Computed values

Within r2SCAN+rVV10, the (010) orthorhombic Nb₂SbO₆F surface (space group Imma) (remark: a learned potential puts a cut that couldn't be used 0.26 J/m² lower; the crystal distorts in a learned potential) is found to have a CBM depth below vacuum (semi-local functional) of 5.32 eV and a semilocal ionisation potential IP = E_vac − E_V of 7.64 eV.

orthorhombic Y₃Zn₃Al₂ (space group Cmcm) was studied in DFT-r2SCAN, where its compression modulus equals 73 GPa.

Within r2SCAN+rVV10, orthorhombic CsBiHgSe₃ (space group Cmcm) is found to have a crystal density of 6.78 g/cc, a signed distance to the hull of all other phases (positive above) of 9 meV atom⁻¹ and an atomisation energy per atom of 2.74 eV per atom.

The (331) surface of Pt7Ga (space group Fm-3m) was studied in DFT-r2SCAN, where its surface energy γ equals 1.7 J/m².